{"formula": "CdZnSeTe", "sg": "Cc", "xc": "PBEsol", "V/N [Å³/atom]": 28}